{"formula": "S₂ScTl", "sg": "P6₃/mmc", "xc": "HSE06", "computed lowest direct bandgap [eV]": 2.69, "density [g/cc]": 5.59}
{"formula": "Cl₄NaTb", "sg": "P1̄", "xc": "HSE06", "remark": "4f levels left out", "computed lowest direct bandgap [eV]": 5.92}
{"formula": "AsMn₄RbSe₃", "sg": "Amm2", "xc": "HSE06", "computed lowest direct bandgap [eV]": 2.31}
{"formula": "Ag₃CsS₂", "sg": "R3̄m", "xc": "HSE06", "computed lowest direct bandgap [eV]": 2.59}
{"formula": "LiN₂Ta", "sg": "P3̄m1", "xc": "r2SCAN", "computed lowest direct bandgap [eV]": 2.25}
{"formula": "Cl₃Po₆Rh", "sg": "R3̄c", "xc": "HSE06", "computed lowest direct bandgap [eV]": 1.33}
{"formula": "rhombohedral perovskite AlBiO₃", "xc": "HSE06", "computed lowest direct bandgap [eV]": 4.09}
{"formula": "Li₃MgO₅Ta", "sg": "P1̄", "xc": "PBE", "computed lowest direct bandgap [eV]": 4.32}
{"formula": "Br₅Cs₂Pd", "sg": "P4/mmm", "xc": "HSEsol", "computed lowest direct bandgap [eV]": 1.47, "density [g/cc]": 4.35, "ΔE vs. competing phases [meV/atom]": 6}
{"formula": "trigermanium tetranitride", "sg": "C2/m", "xc": "HSE06", "computed lowest direct bandgap [eV]": 2.90}
{"formula": "K2AuP", "sg": "Cmcm", "xc": "PBE", "computed lowest direct bandgap [eV]": 0.92}
{"formula": "CoO₆TiY₂", "sg": "P2₁/c", "xc": "r²SCAN+U", "computed lowest direct bandgap [eV]": 1.60}
{"formula": "NiO₃V", "sg": "C2/m", "xc": "HSE06", "computed lowest direct bandgap [eV]": 3.82}
{"formula": "CuNaSe", "sg": "F4̄3m", "xc": "HSE06", "computed lowest direct bandgap [eV]": 1.18, "density [g/cc]": 4.86, "ΔE vs. competing phases [meV/atom]": 181}
{"formula": "AgLuS₂", "sg": "I4₁md", "xc": "HSE06", "computed lowest direct bandgap [eV]": 3.20}
{"formula": "Br₂HLu", "sg": "P6₃/mmc", "xc": "HSE06", "computed lowest direct bandgap [eV]": 4.70}
{"formula": "AlAs₂AuRb₂", "sg": "P4₂/m", "xc": "HSE06", "computed lowest direct bandgap [eV]": 2.20}
{"formula": "Br₃CrNa", "sg": "P2₁/c", "xc": "r²SCAN+rVV10", "computed lowest direct bandgap [eV]": 0.23}
{"formula": "Cd₂LuNbO₆", "sg": "R3", "xc": "r²SCANh", "computed lowest direct bandgap [eV]": 3.93, "density [g/cc]": 7.61, "ΔE vs. competing phases [meV/atom]": 45}
{"formula": "GeMgNa₅Sb", "sg": "P6̄m2", "xc": "HSE06", "computed lowest direct bandgap [eV]": 0.19}
{"formula": "BeClF", "sg": "Cmc21", "xc": "r²SCANh", "computed lowest direct bandgap [eV]": 8.52, "density [g/cc]": 2.04, "ΔE vs. competing phases [meV/atom]": -1}
{"formula": "CsFeI3", "sg": "P63/mmc", "xc": "r²SCAN+rVV10", "computed lowest direct bandgap [eV]": 0.82}
{"formula": "AlC₂LiO₆", "sg": "R3̄", "xc": "r2SCAN", "computed lowest direct bandgap [eV]": 6.11}
{"formula": "Cd₃Cs₂KP₃", "sg": "P4/nmm", "xc": "HSE06", "computed lowest direct bandgap [eV]": 1.02}